tetragonal PbK8 (#139) / DFT-r2SCAN / E_f -0.03 eV/atom
monoclinic CuLi2F4 (#13) / DFT-r2SCAN / E_f -2.53 eV/atom
orthorhombic V2ClF5 (#44) / DFT-r2SCAN / E_f -2.96 eV/atom
orthorhombic Mn3SeS2 (#36) / DFT-r2SCAN / E_f -1.05 eV/atom
Na2PtO2 (Immm) / DFT-r2SCAN / E_f -1.25 eV/atom
orthorhombic CrCoO4 (#63) / DFT-r2SCAN / E_f -1.65 eV/atom
monoclinic Th3PbO7 (#11) / DFT-r2SCAN / E_f -3.60 eV/atom
RhPd (P-3m1) / DFT-r2SCAN / E_f 0.07 eV/atom
monoclinic Ni3Ba4O9 (#5) / r²SCAN+U / E_f -2.02 eV/atom
rhombohedral OsLi6RbO6 (#166) / DFT-r2SCAN / E_f -1.85 eV/atom
cubic BN (#216) / DFT-r2SCAN / E_f -1.32 eV/atom; vs measured: formation enthalpy = -266.1 kJ/mol, or -1.379 eV/atom (cubic (c-BN), 298 K)
Li4MnOBr4 (P3m1) / DFT-r2SCAN / E_f -1.70 eV/atom
tetragonal Nd5As2Te (#140) / DFT-PBE / E_f -1.05 eV/atom
KLaVO4 (P4/nmm) / DFT-r2SCAN / E_f -2.97 eV/atom
rhombohedral NdAg3Te3 (#148), spin-unpolarized / DFT-PBE / E_f -0.58 eV/atom
monoclinic Fe2CuF8 (#12) / r²SCAN+U / E_f -2.35 eV/atom
Cs2KP7 (P1) / r²SCAN+rVV10 / E_f -0.50 eV/atom
BiNi2BP2O10 (P21/m) / r²SCAN+U / E_f -2.13 eV/atom
monoclinic BiLaK2Se4 (#5) / r²SCAN+rVV10 / E_f -1.44 eV/atom
rhombohedral BiCaO3 (#146) / r²SCANh / E_f -1.96 eV/atom
monoclinic Co3BaO4 (#10) / r²SCAN+U / E_f -1.55 eV/atom
hexagonal TlLuPo2 (#194) / r²SCAN+rVV10 / E_f -0.90 eV/atom
orthorhombic MoYB4 (#55) / DFT-r2SCAN / E_f -0.67 eV/atom
cristobalite-type BAsO4 (#82) / DFT-HSE06 / E_f -1.76 eV/atom